HSE06 run on Ag₂Zn₃Al (R-3m) finished: calculated band gap = 0.00 eV
HSE06 run on ScNi₂Pb (Fm-3m) finished: formation energy = -0.40 eV/atom
r²SCAN+SOC run on Cd₃Zn₄S₆Se (R3m) (remark: doubtful: it includes the strain energy of another functional's geometry) finished: formation energy = -0.87 eV/atom
r2SCAN run on Ta₃NbTi₂C₆ (P3m1) finished: resistivity at 300 K = 22.7 μΩ cm
AM05 run on La₂In₃Ge (Pmm2) finished: formation energy = -0.55 eV/atom
r2SCAN run on Cd₅S₂Se₂Te (R3m) (remark: doubtful: two programs disagree under PBEsol) finished: lattice constant c = 49.47 Å
SevenNet-l3i5 (machine-learned potential) run on Mg₂ZrZn₆ (P6/mmm) finished: lowest optical phonon at the zone centre (negative if imaginary) = 63.71 cm⁻¹
optB86b-vdW run on Sn₂PbSi (C2/m) (remark: doubtful: it includes the strain energy of another functional's geometry) finished: formation energy = 0.26 eV/atom